Relaxed structures from a DFT study of MoCp(CO)2(NO) adsorbed on Mo(321) precovered with 6.6 CO per nm²

They can include metastable forms and reference structures, such as a clean host or a free molecule. Learned potentials proposed many of the starting structures, and made any amorphous part.

A slab (C18H5Mo100NO14), relaxed in rev-vdW-DF2 with the first 45 atoms held:
138
Lattice="13.6343 0 0 -5.9991 12.2436 0 0 0 25" pbc="T T F"
Mo 0 0 6
Mo 2.363 1.36 6
Mo 4.727 2.721 6
Mo 7.09 4.081 6
Mo 9.453 5.442 6
Mo -1.818 6.802 6
Mo 0.545 8.162 6
Mo 2.909 9.523 6
Mo 5.272 10.883 6
Mo 9.271 0.291 6.841
Mo 11.635 1.652 6.841
Mo 0.364 3.012 6.841
Mo 2.727 4.373 6.841
Mo 5.09 5.733 6.841
Mo 7.453 7.093 6.841
Mo -3.818 8.454 6.841
Mo -1.454 9.814 6.841
Mo 0.909 11.175 6.841
Mo 4.908 0.583 7.683
Mo 7.272 1.943 7.683
Mo 9.635 3.304 7.683
Mo -1.636 4.664 7.683
Mo 0.727 6.025 7.683
Mo 3.09 7.385 7.683
Mo 5.454 8.745 7.683
Mo 7.817 10.106 7.683
Mo -3.454 11.466 7.683
Mo 0.545 0.875 8.525
Mo 2.909 2.235 8.525
Mo 5.272 3.595 8.525
Mo 7.635 4.956 8.525
Mo 9.998 6.316 8.525
Mo -1.272 7.677 8.525
Mo 1.091 9.037 8.525
Mo 3.454 10.397 8.525
Mo 5.817 11.758 8.525
Mo 9.817 1.166 9.366
Mo 12.18 2.526 9.366
Mo 0.909 3.887 9.366
Mo 3.272 5.247 9.366
Mo 5.636 6.608 9.366
Mo 7.999 7.968 9.366
Mo -3.272 9.328 9.366
Mo -0.909 10.689 9.366
Mo 1.454 12.049 9.366
Mo 5.444 1.432 10.135
Mo 3.082 0.089 10.185
Mo 7.823 2.823 10.171
Mo 10.181 4.175 10.196
Mo -1.083 5.548 10.185
Mo 1.289 6.894 10.196
Mo 3.668 8.266 10.193
Mo 6.016 9.625 10.204
Mo -5.277 10.986 10.211
Mo 3.464 3.141 11.022
Mo 5.843 4.512 11
Mo 8.196 5.845 11.048
Mo -3.067 7.219 11.047
Mo 1.669 9.966 11.017
Mo 4.012 11.295 11.037
Mo 12.379 0.404 11.078
Mo 1.097 1.77 11.118
Mo -0.705 8.607 11.097
Mo 8.015 0.728 11.871
Mo 10.39 2.071 11.901
Mo -0.889 3.406 11.91
Mo 1.487 4.757 11.922
Mo 6.234 7.516 11.926
Mo 8.591 8.869 11.907
Mo -2.706 10.23 11.933
Mo -0.341 11.578 11.943
Mo 3.86 6.103 11.977
Mo 5.994 2.341 12.56
Mo 1.958 7.833 12.634
Mo 3.697 0.976 12.667
Mo 10.823 5.113 12.713
Mo -0.428 6.468 12.671
Mo 4.261 9.168 12.716
Mo -4.684 11.88 12.735
Mo 8.391 3.737 12.758
Mo 6.562 10.548 12.786
Mo 10.502 0.047 13.575
Mo 1.769 2.558 13.65
Mo 4.055 3.978 13.596
Mo -0.113 9.394 13.555
Mo 2.196 10.824 13.647
Mo 12.909 1.198 13.692
Mo 6.378 5.264 13.729
Mo 8.772 6.753 13.688
Mo -2.496 8.043 13.706
Mo 8.366 1.586 14.225
C 0.655 7.507 14.319
Mo 6.69 8.186 14.345
Mo 6.008 0.383 14.378
C 6.51 3.237 14.381
Mo -0.545 4.216 14.407
C 9.349 4.789 14.427
C -1.774 6.079 14.399
Mo 4.208 7.22 14.407
Mo -4.663 9.775 14.381
Mo -2.297 10.98 14.445
Mo 10.622 2.93 14.498
Mo 1.759 5.615 14.462
C 3.034 9.178 14.577
C 7.594 11.494 14.592
C 3.123 0.851 14.731
O 6.89 10.339 14.986
N 0.368 2.257 15.193
C 10.882 0.886 15.337
C 3.116 4.128 15.332
C 6.048 6.299 15.343
C -1.702 9.013 15.271
O 6.749 2.396 15.397
C 9.02 7.774 15.398
O 4.269 0.629 15.478
O 0.816 7.082 15.535
C 1.665 11.469 15.465
O 9.601 4.328 15.612
O -1.539 5.642 15.584
Mo 1.248 0.454 15.651
O 3.14 8.528 15.656
O -0.12 3.186 16.086
O 5.73 7.168 16.2
O 10.898 1.637 16.328
O 2.527 4.529 16.332
O -1.642 9.709 16.288
O 9.097 8.513 16.382
O 1.332 11.771 16.57
H 7.402 10.716 17.434
H -3.539 10.456 17.468
C -4.092 11.389 17.528
C -5.515 11.526 17.538
C 2.467 0.446 17.693
C 0.173 0.661 17.699
H 3.528 0.679 17.707
H 12.813 1.103 17.705
C 1.406 1.382 17.79
H 1.503 2.462 17.88

A slab (C18H5Mo100NO14), relaxed in rev-vdW-DF2 with the first 45 atoms held:
138
Lattice="13.6343 0 0 -5.9991 12.2436 0 0 0 25" pbc="T T F"
Mo 0 0 6
Mo 2.363 1.36 6
Mo 4.727 2.721 6
Mo 7.09 4.081 6
Mo 9.453 5.442 6
Mo -1.818 6.802 6
Mo 0.545 8.162 6
Mo 2.909 9.523 6
Mo 5.272 10.883 6
Mo 9.271 0.291 6.841
Mo 11.635 1.652 6.841
Mo 0.364 3.012 6.841
Mo 2.727 4.373 6.841
Mo 5.09 5.733 6.841
Mo 7.453 7.093 6.841
Mo -3.818 8.454 6.841
Mo -1.454 9.814 6.841
Mo 0.909 11.175 6.841
Mo 4.908 0.583 7.683
Mo 7.272 1.943 7.683
Mo 9.635 3.304 7.683
Mo -1.636 4.664 7.683
Mo 0.727 6.025 7.683
Mo 3.09 7.385 7.683
Mo 5.454 8.745 7.683
Mo 7.817 10.106 7.683
Mo -3.454 11.466 7.683
Mo 0.545 0.875 8.525
Mo 2.909 2.235 8.525
Mo 5.272 3.595 8.525
Mo 7.635 4.956 8.525
Mo 9.998 6.316 8.525
Mo -1.272 7.677 8.525
Mo 1.091 9.037 8.525
Mo 3.454 10.397 8.525
Mo 5.817 11.758 8.525
Mo 9.817 1.166 9.366
Mo 12.18 2.526 9.366
Mo 0.909 3.887 9.366
Mo 3.272 5.247 9.366
Mo 5.636 6.608 9.366
Mo 7.999 7.968 9.366
Mo -3.272 9.328 9.366
Mo -0.909 10.689 9.366
Mo 1.454 12.049 9.366
Mo 3.085 0.107 10.181
Mo 5.458 1.446 10.191
Mo 7.828 2.821 10.222
Mo 10.194 4.183 10.197
Mo -1.067 5.545 10.191
Mo 1.294 6.914 10.194
Mo 3.639 8.254 10.189
Mo 6.004 9.617 10.195
Mo -5.276 10.973 10.201
Mo 12.362 0.375 11.035
Mo 3.465 3.137 11.016
Mo 5.836 4.468 11.041
Mo -0.71 8.596 11.043
Mo 3.996 11.273 11.007
Mo 1.09 1.773 11.121
Mo 8.214 5.865 11.095
Mo -3.074 7.241 11.064
Mo 1.641 9.955 11.082
Mo 8.011 0.723 11.919
Mo 10.414 2.04 11.907
Mo -0.871 3.404 11.945
Mo 1.491 4.766 11.92
Mo 3.873 6.116 11.924
Mo 6.202 7.493 11.903
Mo 8.566 8.858 11.889
Mo -2.69 10.258 11.912
Mo -0.373 11.606 11.891
Mo -0.487 6.475 12.649
Mo 3.68 1.042 12.702
Mo 8.479 3.685 12.737
Mo 10.857 5.072 12.666
Mo 1.893 7.73 12.728
Mo 4.227 9.124 12.685
Mo 6.533 10.501 12.747
Mo -4.669 11.845 12.669
Mo 6.022 2.376 12.751
Mo 4.475 12.195 13.503
Mo 12.908 1.026 13.588
Mo 1.663 2.592 13.623
Mo 3.921 4.099 13.57
Mo 8.756 6.65 13.577
Mo -2.532 8.039 13.573
Mo 2.196 10.755 13.566
Mo 6.426 5.247 13.659
Mo -0.156 9.43 13.66
Mo 6.726 8.206 14.28
Mo 6.11 0.167 14.357
Mo 10.791 2.833 14.423
Mo -0.334 4.479 14.372
C 9.597 4.821 14.431
Mo -4.57 9.634 14.377
Mo -2.356 11.084 14.369
Mo 8.338 1.624 14.485
C 6.929 3.374 14.477
Mo 1.762 5.748 14.51
Mo 4.297 7.047 14.543
C 7.69 11.39 14.528
C -1.705 6.384 14.552
C 0.815 7.864 14.62
C 3.273 9.354 14.654
C 3.163 0.902 14.813
N 0.128 2.179 15.039
O 6.937 10.286 14.962
C 10.361 0.721 15.291
C 3.683 4.895 15.332
C 6.322 6.304 15.315
O 4.311 0.627 15.513
C -0.868 9.662 15.511
Mo 1.217 0.494 15.602
O 9.836 4.394 15.593
O -1.495 5.796 15.636
O 7.271 2.963 15.656
O 0.908 7.261 15.717
O 3.506 8.699 15.687
O -0.797 3.001 15.757
C -3.946 8.305 15.779
C 1.247 11.917 15.973
O 10.013 1.578 16.152
O 3.309 5.755 16.187
O 5.963 7.184 16.161
O -3.733 7.679 16.749
O -1.178 9.72 16.651
O 1.776 11.636 16.975
H 8.051 10.366 17.375
H -2.969 11.072 17.488
C -5.196 11.379 17.466
C -3.817 11.751 17.517
C 0.02 0.319 17.581
H 12.567 0.377 17.559
C 2.249 0.924 17.671
C 0.919 1.425 17.706
H 3.162 1.513 17.715
H 0.625 2.469 17.785

A slab (C18H5Mo100NO14), relaxed in rev-vdW-DF2 with the first 45 atoms held:
138
Lattice="13.6343 0 0 -5.9991 12.2436 0 0 0 25" pbc="T T F"
Mo 0 0 6
Mo 2.363 1.36 6
Mo 4.727 2.721 6
Mo 7.09 4.081 6
Mo 9.453 5.442 6
Mo -1.818 6.802 6
Mo 0.545 8.162 6
Mo 2.909 9.523 6
Mo 5.272 10.883 6
Mo 9.271 0.291 6.841
Mo 11.635 1.652 6.841
Mo 0.364 3.012 6.841
Mo 2.727 4.373 6.841
Mo 5.09 5.733 6.841
Mo 7.453 7.093 6.841
Mo -3.818 8.454 6.841
Mo -1.454 9.814 6.841
Mo 0.909 11.175 6.841
Mo 4.908 0.583 7.683
Mo 7.272 1.943 7.683
Mo 9.635 3.304 7.683
Mo -1.636 4.664 7.683
Mo 0.727 6.025 7.683
Mo 3.09 7.385 7.683
Mo 5.454 8.745 7.683
Mo 7.817 10.106 7.683
Mo -3.454 11.466 7.683
Mo 0.545 0.875 8.525
Mo 2.909 2.235 8.525
Mo 5.272 3.595 8.525
Mo 7.635 4.956 8.525
Mo 9.998 6.316 8.525
Mo -1.272 7.677 8.525
Mo 1.091 9.037 8.525
Mo 3.454 10.397 8.525
Mo 5.817 11.758 8.525
Mo 9.817 1.166 9.366
Mo 12.18 2.526 9.366
Mo 0.909 3.887 9.366
Mo 3.272 5.247 9.366
Mo 5.636 6.608 9.366
Mo 7.999 7.968 9.366
Mo -3.272 9.328 9.366
Mo -0.909 10.689 9.366
Mo 1.454 12.049 9.366
Mo 3.085 0.093 10.189
Mo 5.464 1.451 10.188
Mo 7.824 2.816 10.2
Mo 10.189 4.19 10.174
Mo -1.084 5.548 10.181
Mo 1.289 6.89 10.198
Mo 3.655 8.259 10.199
Mo 6.012 9.629 10.188
Mo -5.276 10.989 10.208
Mo 3.483 3.141 11.042
Mo 5.844 4.484 11.015
Mo 8.192 5.846 11.039
Mo -0.695 8.606 11.045
Mo 1.651 9.949 11.036
Mo 3.995 11.291 11.016
Mo 12.378 0.403 11.052
Mo 1.101 1.774 11.12
Mo -3.069 7.249 11.096
Mo 8.015 0.735 11.915
Mo 10.382 2.067 11.877
Mo -0.885 3.404 11.907
Mo 1.478 4.766 11.918
Mo 6.23 7.502 11.912
Mo 8.552 8.877 11.892
Mo -2.706 10.236 11.945
Mo -0.333 11.583 11.925
Mo 3.855 6.108 11.961
Mo 3.688 0.973 12.652
Mo 8.461 3.726 12.717
Mo 10.828 5.092 12.661
Mo -0.432 6.498 12.667
Mo 1.95 7.833 12.679
Mo 4.279 9.175 12.677
Mo -4.712 11.875 12.723
Mo 6.073 2.35 12.751
Mo 6.545 10.54 12.775
Mo 10.503 0.02 13.479
Mo 4.019 3.99 13.576
Mo -2.555 8.026 13.57
Mo 2.217 10.786 13.635
Mo 12.9 1.194 13.674
Mo 1.763 2.551 13.673
Mo 6.391 5.281 13.676
Mo 8.762 6.734 13.674
Mo -0.179 9.362 13.656
Mo 5.907 0.306 14.314
C -1.777 6.084 14.333
Mo 6.663 8.188 14.333
Mo 10.61 2.872 14.413
Mo -0.538 4.245 14.402
C 9.383 4.808 14.418
Mo 4.233 7.199 14.41
C 0.626 7.527 14.386
Mo -4.625 9.742 14.399
C 6.873 3.395 14.531
Mo 1.714 5.573 14.472
C 2.983 9.069 14.492
Mo -2.442 11.009 14.466
Mo 8.271 1.452 14.622
C 7.577 11.444 14.593
C 3.085 0.861 14.727
O 6.828 10.323 14.97
N 0.313 2.239 15.166
C 10.479 0.785 15.28
C 3.105 4.118 15.331
C 6.085 6.259 15.332
C 1.682 11.646 15.3
C 9.04 7.745 15.376
C -1.045 9.569 15.415
O 4.238 0.671 15.482
O -1.577 5.682 15.541
Mo 1.194 0.425 15.649
O 9.669 4.334 15.566
O 0.823 7.043 15.57
O 3.178 8.489 15.619
O 7.267 3.002 15.673
O -0.247 3.148 16.062
O 7.291 0.169 16.227
O 10.212 1.605 16.203
O 5.762 7.105 16.206
O 2.514 4.522 16.332
O 9.177 8.502 16.347
O -1.644 9.871 16.424
H 7.347 10.671 17.418
H -3.596 10.477 17.527
C -5.592 11.5 17.528
H 12.686 1.044 17.649
C -4.168 11.398 17.559
C 2.357 0.47 17.718
C 0.057 0.628 17.663
H 3.412 0.731 17.745
C 1.271 1.381 17.778
H 1.34 2.463 17.858

A slab (C18H5Mo100NO14), relaxed in rev-vdW-DF2 with the first 45 atoms held:
138
Lattice="13.6343 0 0 -5.9991 12.2436 0 0 0 25" pbc="T T F"
Mo 0 0 6
Mo 2.363 1.36 6
Mo 4.727 2.721 6
Mo 7.09 4.081 6
Mo 9.453 5.442 6
Mo -1.818 6.802 6
Mo 0.545 8.162 6
Mo 2.909 9.523 6
Mo 5.272 10.883 6
Mo 9.271 0.291 6.841
Mo 11.635 1.652 6.841
Mo 0.364 3.012 6.841
Mo 2.727 4.373 6.841
Mo 5.09 5.733 6.841
Mo 7.453 7.093 6.841
Mo -3.818 8.454 6.841
Mo -1.454 9.814 6.841
Mo 0.909 11.175 6.841
Mo 4.908 0.583 7.683
Mo 7.272 1.943 7.683
Mo 9.635 3.304 7.683
Mo -1.636 4.664 7.683
Mo 0.727 6.025 7.683
Mo 3.09 7.385 7.683
Mo 5.454 8.745 7.683
Mo 7.817 10.106 7.683
Mo -3.454 11.466 7.683
Mo 0.545 0.875 8.525
Mo 2.909 2.235 8.525
Mo 5.272 3.595 8.525
Mo 7.635 4.956 8.525
Mo 9.998 6.316 8.525
Mo -1.272 7.677 8.525
Mo 1.091 9.037 8.525
Mo 3.454 10.397 8.525
Mo 5.817 11.758 8.525
Mo 9.817 1.166 9.366
Mo 12.18 2.526 9.366
Mo 0.909 3.887 9.366
Mo 3.272 5.247 9.366
Mo 5.636 6.608 9.366
Mo 7.999 7.968 9.366
Mo -3.272 9.328 9.366
Mo -0.909 10.689 9.366
Mo 1.454 12.049 9.366
Mo 3.084 0.095 10.191
Mo 5.467 1.449 10.188
Mo 7.825 2.825 10.198
Mo 10.183 4.19 10.182
Mo -1.083 5.543 10.186
Mo 1.288 6.889 10.198
Mo 3.646 8.26 10.195
Mo 6.013 9.632 10.188
Mo -5.273 10.989 10.208
Mo 3.481 3.135 11.038
Mo 5.844 4.476 11.009
Mo 1.653 9.948 11.04
Mo 3.991 11.296 11.017
Mo 12.381 0.407 11.052
Mo 1.101 1.775 11.12
Mo 8.2 5.863 11.086
Mo -3.058 7.241 11.066
Mo -0.703 8.592 11.061
Mo 8.018 0.732 11.92
Mo 10.387 2.071 11.876
Mo -0.884 3.406 11.91
Mo 1.474 4.767 11.923
Mo 6.2 7.506 11.879
Mo 8.574 8.874 11.903
Mo -2.675 10.225 11.931
Mo -0.327 11.576 11.919
Mo 3.855 6.105 11.963
Mo 3.691 0.958 12.65
Mo 6.069 2.342 12.746
Mo 8.45 3.697 12.714
Mo 10.849 5.107 12.686
Mo -0.434 6.498 12.686
Mo 1.953 7.829 12.687
Mo 4.278 9.174 12.673
Mo 6.519 10.558 12.746
Mo -4.715 11.854 12.724
Mo 10.501 0.03 13.489
Mo 4.024 3.981 13.573
Mo 8.673 6.665 13.554
Mo 2.224 10.771 13.643
Mo 12.899 1.208 13.674
Mo 1.777 2.536 13.672
Mo 6.364 5.27 13.672
Mo -2.587 7.996 13.686
Mo -0.168 9.379 13.675
Mo 5.917 0.288 14.312
Mo 6.675 8.252 14.275
Mo -4.647 9.753 14.305
Mo 10.597 2.882 14.419
Mo -0.519 4.221 14.424
C 9.443 4.798 14.366
C -1.744 6.086 14.398
Mo 4.269 7.183 14.42
C 0.614 7.526 14.4
Mo -2.433 11.02 14.434
C 6.875 3.407 14.534
Mo 1.738 5.58 14.461
C 2.991 9.041 14.487
Mo 8.262 1.451 14.631
C 7.576 11.469 14.557
C 3.093 0.873 14.74
O 6.88 10.318 14.973
N 0.321 2.24 15.179
C 10.475 0.794 15.289
C 3.125 4.115 15.334
C 6.219 6.322 15.315
C 1.696 11.636 15.309
C -1.004 9.654 15.447
O 4.255 0.71 15.47
C -3.546 7.836 15.452
Mo 1.203 0.428 15.64
O 9.665 4.364 15.552
O -1.518 5.627 15.581
O 0.832 7.037 15.575
O 3.214 8.478 15.621
O 7.262 3.001 15.674
O -0.199 3.151 16.093
O 7.291 0.158 16.231
O 10.227 1.618 16.213
O 5.866 7.186 16.169
O 2.542 4.525 16.334
O -1.572 10.002 16.458
O 9.775 7.674 16.578
H -3.968 10.211 17.413
H 7.042 10.905 17.389
C -4.371 11.219 17.481
C 7.884 11.582 17.51
C 2.396 0.167 17.658
H 3.48 0.226 17.666
C 0.164 0.744 17.696
H 12.886 1.335 17.727
C 1.497 1.261 17.789
H 1.764 2.309 17.904
